Simulation summary

We ran PBEsol ΔSCF on r2SCAN geometries on a Zr atom (bonded to 5 O at 2.05 to 2.14 Å and 1 N at 2.13 Å; 2.1 Å into the amorphous ZrO2 from the electrode's outer plane) in a stack of non-crystalline ZrO₂ confined between the (001) faces of two TiN electrodes (remark: atoms' shifts narrowly missed their lab check; one small model of the interface; the stack has a lower, rebuilt form; a final state screened by an electron from the metal, up to 1 eV under the poorly screened one; the oxide's binding energies are probably too high) and found that its difference of the Zr 3d binding energy from that of gaseous ZrF4 (the solid's counted from the Fermi level, and the gas's from the vacuum level) is -9.89 eV.
We ran LAK ΔSCF on r2SCAN geometries on a Zr atom (bonded to 8 O at 2.01 to 2.54 Å; 2.7 Å into the orthorhombic Hf0.5Zr0.5O2 from the electrode's outer plane that the polarization points away from) in a stack of orthorhombic Hf₀.₅Zr₀.₅O₂ capacitor with TiN(111) electrodes and an excess of 5.6 oxygen atoms per nm² (remark: atoms' shifts narrowly missed their lab check; one small model of the interface; the oxide has a head-to-head domain wall; a final state screened by an electron from the metal, up to 1 eV under the poorly screened one; the oxide's binding energies are probably too high) and found that its difference of the Zr 3d binding energy from that of gaseous ZrF4 (the solid's counted from the Fermi level, and the gas's from the vacuum level) is -9.45 eV.